Calculated properties

Formula; Case; Functional; Remark; Fragmentation energy at 0 K [eV]
dissociation of gaseous HfO(OH)2⁻ into HfO(OH)⁻ and OH; -; ωB97M-V//ωB97X-D3(BJ); not checked against measurements; 4.90
the gas-phase dissociation ZrCpF2⁻ → ZrCpF + F⁻; -; ωB97M-V//ωB97X-D3(BJ); not checked against measurements; 3.85
the gas-phase dissociation GeBr3I⁻ → GeBr3 + I⁻; -; ωB97M-V//ωB97X-D3(BJ); not checked against measurements; 1.81
gas-phase dissociation Zr(tBu)Cl3⁺ → Zr(tBu)Cl2 + Cl⁺; -; ωB97M-V//ωB97X-D3(BJ); not checked against measurements; 9.90
the gas-phase dissociation SnH2F2⁺ → SnH2F⁺ + F; -; ωB97M-V//ωB97X-D3(BJ); not checked against measurements; 1.32
the gas-phase dissociation NsBu2⁺ (rearranged) → CH3CH2CH(CH3)N⁺ (rearranged) + CH3CHCH2CH3; parent molecule: di-sec-butylaminyl radical; ωB97M-V//ωB97X-D3(BJ); not checked against measurements; 4.84
gas-phase dissociation WO2H(OiPr)⁻ → WO2H⁻ + OiPr; -; ωB97M-V//ωB97X-D3(BJ); "not checked against measurements; a ground state's spin is unsure; spin-contaminated"; 4.17
gas-phase dissociation Bi(vinyl)3⁻ → Bi(vinyl)2⁻ + C2H3; -; ωB97M-V//ωB97X-D3(BJ); "not checked against measurements; the ion is at best metastable"; 0.87
gas-phase fragmentation of the VO⁻ anion to V⁻ and atomic O; -; ωB97M-V//ωB97X-D3(BJ); "not checked against measurements; unsure, as CCSD(T) disagrees"; 6.74
gas-phase dissociation SnMe2F⁻ → SnMeF⁻ + CH3; -; ωB97M-V//ωB97X-D3(BJ); not checked against measurements; 2.55
gas-phase dissociation TiCp2Cl2⁺ → TiCp2Cl + Cl⁺; -; ωB97M-V//ωB97X-D3(BJ); not checked against measurements; 7.71
F atom loss from gas-phase GeF2Br⁻ to give GeFBr⁻; -; ωB97M-V//ωB97X-D3(BJ); not checked against measurements; 5.69
Cl⁺ elimination from ZnCl(NiPr2)⁺ in vacuum to yield Zn(NiPr2); -; ωB97M-V//ωB97X-D3(BJ); not checked against measurements; 10.16
the gas-phase dissociation In(allyl)Me2⁺ → In(allyl)Me + CH3⁺; -; ωB97M-V//ωB97X-D3(BJ); not checked against measurements; 5.35
the gas-phase dissociation Ge(OMe)2⁺ (rearranged) → Ge(OMe)⁺ + OCH3; -; ωB97M-V//ωB97X-D3(BJ); not checked against measurements; 1.45
breakup of the free AlCl⁺ molecular ion into atomic aluminum and Cl⁺; -; ωB97M-V//ωB97X-D3(BJ); not checked against measurements; 9.00
the gas-phase dissociation Ag(CNMe)⁻ (in loosely held pieces) → Ag + CNMe⁻ (as loosely held pieces); CNMe: methyl isocyanide; ωB97M-V//ωB97X-D3(BJ); not checked against measurements; 1.76
removal of one neutral iodine atom from TeI2⁺ in vacuum to leave TeI⁺; -; ωB97M-V//ωB97X-D3(BJ); not checked against measurements; 1.61
gas-phase dissociation ZrMeCl2⁻ → ZrCl2⁻ + CH3; -; ωB97M-V//ωB97X-D3(BJ); "not checked against measurements; a ground state's spin is unsure"; 2.71
Br atom loss from gas-phase WOBr3⁻ to give WOBr2⁻; -; ωB97M-V//ωB97X-D3(BJ); not checked against measurements; 3.68
gas-phase dissociation AsH(tBu)⁺ (rearranged) → AsH⁺ + tBu; -; ωB97M-V//ωB97X-D3(BJ); not checked against measurements; 4.01
gas-phase dissociation BH2(AsH3)⁻ (rearranged) → BH(AsH3) + H⁻; -; ωB97M-V//ωB97X-D3(BJ); "not checked against measurements; a ground state's spin is unsure; a species has a lower, rearranged form"; 7.13
gas-phase dissociation Mo(PhEt)⁺ → Mo + PhEt⁺; PhEt: ethylbenzene; ωB97M-V//ωB97X-D3(BJ); not checked against measurements; 4.04
the gas-phase dissociation SiCpH3⁺ → SiH3⁺ + Cp; -; ωB97M-V//ωB97X-D3(BJ); not checked against measurements; 2.84